First-principles data

formula & space group & system & theory & remark & total spin moment per cell [Bohr magnetons] & largest on-site spin moment [Bohr magnetons] \\
\hline
HgS$_{2}$SeZn$_{2}$ & P3m1 & Au dopant on a Hg site (AuHg) (next to 1 S and 3 Se), 1/6 substitution & PBE & doubtful: the moment doesn't fit the electron count, so bands are partly filled on this k-mesh & 0.556 & 0.070 \\